Computed values

| Crystal | Space group | Theory | Result |
|---|---|---|---|
| Mg2Ga2O5 | P63/mmc | DFT-PBEsol | lowest Γ-point phonon frequency excluding acoustic modes (imaginary reported as negative) 48.93 cm⁻¹; average high-frequency dielectric constant 3.754; R at 589 nm 11.89 %; RI at 589 nm 2.053; 589 nm extinction coefficient 0.000; RI at 193 nm 2.235 |
| HfSnTe4 | C2/m | TM | theoretical electronic band gap 0.00 eV |